Within r2SCAN, a neutral Y vacancy in LaY2Fe9 (space group R-3m) (36-atom cell) is found to have a density of electronic states g(E) within roughly 0.4 eV on either side of the Fermi level of 0.821 states/eV per atom, a spin polarization P close to the Fermi level of -62.58 %, a M_tot per cell of 59.12 μB and a maximum local spin moment of 2.594 μB.